Computed values

| formula | case | method | remark | lattice thermal conductivity (LTC) with 1 × 10^21 defects/cm^3 at T = 300 K [W/m-K] |
|---|---|---|---|---|
| 4H-silicon carbide | In at the C position, 4H polytype, hexagonal (h) C site, charge -1, no free-carrier scattering, averaged over directions | HSE06 (partly with r2SCAN force constants) + T-matrix and Boltzmann transport | the same calculation in r2SCAN missed its lab check on dopants that give free carriers; the defect's scattering is probably a little low; rough, as it's largely extrapolated to long waves; from a small supercell, whose images affect the defect strongly | 45.4 |